| compound | space group | system | method | surface energy [J/m2] |
|---|---|---|---|---|
| CaZn2In2 | I4/mmm | (213) surface | r2SCAN | 0.81 |
| rhombohedral strontium nickel germanide Sr<sub>2</sub>Ni<sub>5</sub>Ge<sub>3</sub> | R-3m, #166 | (10-17)-oriented surface, NSP calculation | r2SCAN | 1.23 |
| tetragonal thallium silver telluride TlAgTe<sub>2</sub> | I-42d, #122 | (110)-oriented surface | r2SCAN+rVV10 | 0.34 |
| tetragonal Tl4PdI6 | P4/mnc, No. 128 | (201) face | r2SCAN+rVV10 | 0.25 |